First-principles data

DFT (r2SCAN) gives BaY2F8 (P4/mmm) (at 300 K) a frequency ω at which the normalized cumulative κL of 100 nm grains reaches 50% of 75 cm⁻¹ and a frequency ω at which the normalized cumulative κL of 100 nm grains reaches 90% of 243 cm⁻¹.